First-principles data

1. Ba3Cr8Bi4 (space group P63mc): DFT (PBE) maximum site-projected spin moment 3.850 μB
2. MnCrCuO4 (space group Imma, No. 74): DFT (r2SCAN) maximum site-projected spin moment 4.230 μB
3. Mn2TeO4 (space group P21/c, No. 14): DFT (r2SCAN) maximum site-projected spin moment 4.510 μB
4. FeLi2O3 (space group Cmc21, No. 36): DFT (PBEsol) maximum site-projected spin moment 2.651 μB
5. Cr2MnO4 (space group F-43m, No. 216), (001) in-plane biaxial strain of +1%: PBEsol+U maximum site-projected spin moment 4.558 μB
6. FeGeO3 (space group C2/c, No. 15), (001) in-plane biaxial strain of +3%: DFT (PBE) maximum site-projected spin moment 3.305 μB, energy relative to the unstrained structure 5.185 meV/atom, mean in-plane stress σ∥ (positive = tensile) 1.428 GPa
7. V2TiAgO6 (space group Cm, No. 8): DFT (r2SCAN) maximum site-projected spin moment 1.412 μB
8. NiI2, two-dimensional structure: hybrid DFT (HSE06) (remark: not the ground state) maximum site-projected spin moment 1.463 μB